Mo in Im-3m, (100) cleavage with S replacing Mo atoms at the fracture plane, 2.52 S atoms/nm² (1 per 4 primitive surface cells), charge-neutral supercell, cleaved between atomic layers 1.58 Å apart; RPBE on rescaled r²SCAN geometries (remark: the same calculation in r2SCAN missed its lab check; may be of another magnetic state); change in relaxed work of separation per S atom (bulk-to-surface segregation energy, negative if embrittling) -2.76 eV; relative change in relaxed cleavage energy compared with the pristine crystal -18.4 %
a 5-atom Re cluster on a free monolayer of MoS2, with one top S in 16 missing; r²SCAN+rVV10 (remark: this method missed its lab check; reactions weren't searched for, so a lower one may exist); energy of the surface-bond-breaking configuration relative to the lowest-energy intact configuration -1.56 eV
(Be, Sb) co-doped rutile TiO2 with 1 Be and 2 Sb on Ti sites in 16 formula units, minimum-energy configuration among those tried, relaxed to σ = 0, SG P1, ideal rutile axes a ≤ b, one domain, 0 K, constant strain; LDA (remark: the same calculation in r2SCAN+rVV10 missed its lab check; the rutile cell is partly reconstructed; the rutile cell can't hold a distortion that may lower it; the cell is polar, so this may be a frozen ferroelectric's response; undoped rutile TiO2 comes out much too soft); c-axis relative permittivity between −1 and +1 MV/cm 121; dielectric polarization induced by a c-axis bias of 1 MV/cm of the stiffer polarity 10.65 μC cm⁻²; stored energy density U for a 1 MV/cm field in the less polarizable sense of the c axis 5.06 J/cm³; change in c-axis polarization on applying 1 MV/cm along c with the softer polarity 10.66 μC cm⁻²; stored energy density at 1 MV/cm along c (softer field polarity) 5.05 J/cm³
wet-etch step in which aqueous HF2⁻ breaks the Sc-N bond of the ScN cluster model Sc(OH)2(H2O)-NHSc(OH)2(H2O), extra explicit waters: 3, etchant: 1 M, path: new group binds to the metal first; PBE0-D3(BJ)/SMD//B3LYP-D4 (remark: this method missed its lab check; the metal has fewer neighbors than in many solids, so may react far more easily than its film; the metal may hold too few waters; ωB97M-V's barriers on metals are below measured ones; forms with a further bridge, which can be much lower, were left out); per-bond log10 TST rate (rate in s⁻¹) for 1 M etchant at T = 25 °C 5.6